First-principles data

Task: estimate the DFT (r2SCAN) result for rhombohedral Ca2Li2MgSn2Te6 (space group R-3m).
Answer: D_calc 4.87 g cm⁻³, formation energy with respect to competing phases 42 meV atom⁻¹ and cohesive energy 3.32 eV per atom

Task: estimate the optB88-vdW result for orthorhombic Co2Se3 (space group Pbcn).
Answer: D_calc 7.19 g cm⁻³, formation energy with respect to competing phases 19 meV atom⁻¹ and total density of states (TDOS) at EF 0.38 per eV per atom